Computed values

Task: estimate the DFT (LDA) result for ScIrBi (space group F-43m).
Answer: average DOS within approximately ±0.2 eV of the Fermi level 0.859 states/eV per atom and Fermi velocity averaged over the Fermi surface 3.856 10⁵ m/s

Q: What does WC give for the (10-10) surface of SrAgCu2Sb2 (space group P-3m1) (7.6 Å film)?
A: The average DOS within approximately ±0.2 eV of the Fermi level is 0.456 states/eV per atom.

Q: What does DFT-r2SCAN give for the (100) surface of BaSr4Ca8 (space group C2/m) (18.9 Å film)?
A: The average DOS within approximately ±0.2 eV of the Fermi level is 1.315 states/eV per atom.

Task: estimate the DFT-r2SCAN result for a Hf3ZrC2Sn2(11-20) slab (space group P3m1) (6.6 Å thick layer).
Answer: average DOS within approximately ±0.2 eV of the Fermi level 0.560 states/eV per atom

Q: What does DFT-HSE06 give for a Ca3Pd2Sn3(010) slab (space group C2/m) (11.5 Å thick layer)?
A: The average DOS within approximately ±0.2 eV of the Fermi level is 0.414 states/eV per atom.

Q: What does BEEF-vdW give for a ScCr6Ge6(10-11) slab (space group P6/mmm) (7.6 Å thick layer) (remark: doubtful: the cells may be in different spin or electronic states, so their differences needn't come from the stated change)?
A: The average DOS within approximately ±0.2 eV of the Fermi level is 0.712 states/eV per atom.

Q: What does DFT-r2SCAN give for a Ti2ZnGe3(010) slab (space group Amm2) (3.7 Å thick layer)?
A: The average DOS within approximately ±0.2 eV of the Fermi level is 0.775 states/eV per atom.

Q: What does DFT-PBEsol give for a Z-phase TaCrN(100) slab (7.5 Å thick layer)?
A: The average DOS within approximately ±0.2 eV of the Fermi level is 0.741 states/eV per atom.

Task: estimate the DFT (LDA) result for a B2 TiRu(110) slab (6.5 Å thick layer).
Answer: average DOS within approximately ±0.2 eV of the Fermi level 0.774 states/eV per atom

Task: estimate the DFT-PBEsol result for Co3Pt4Ni (space group I4/mmm).
Answer: average DOS within approximately ±0.2 eV of the Fermi level 1.131 states/eV per atom, spin polarization near the Fermi level -57.53 %, Hill shear modulus 121.0 GPa, E_Hill 312.9 GPa, elastic modulus C11 372.3 GPa and elastic modulus C12 207.3 GPa

Task: estimate the DFT-HSE06 result for a slab cut parallel to the (110) plane of Zr2Al3 (film thickness ~9 Å, {210}-oriented with respect to the parent cubic axes, Ga in place of the outermost Al).
Answer: average DOS within approximately ±0.2 eV of the Fermi level 0.520 states/eV per atom

Task: estimate the r2SCAN+D3(BJ) result for a Mg5Zn(11-20) slab (space group P-6m2) (7.8 Å thick layer).
Answer: average DOS within approximately ±0.2 eV of the Fermi level 0.450 states/eV per atom

Q: What does r2SCAN+SOC give for the (100) surface of LaRu2Ge2 (space group I4/mmm) (6.4 Å film)?
A: The average DOS within approximately ±0.2 eV of the Fermi level is 0.726 states/eV per atom.

Q: What does DFT-PBEsol give for a FeRh2In(110) slab (space group Fm-3m) (6.5 Å thick layer)?
A: The average DOS within approximately ±0.2 eV of the Fermi level is 0.708 states/eV per atom, the spin polarization near the Fermi level is -38.99 % and the highest spin magnetic moment among all atomic sites is 3.274 Bohr magnetons.

Task: estimate the r2SCAN+SOC result for a LaRhSn2(001) slab (space group Cmcm) (9.2 Å thick layer).
Answer: average DOS within approximately ±0.2 eV of the Fermi level 0.659 states/eV per atom

Task: estimate the DFT (LDA) result for the (001) surface of Ti2NbCo3 (space group Imma) (17.6 Å film).
Answer: average DOS within approximately ±0.2 eV of the Fermi level 0.852 states/eV per atom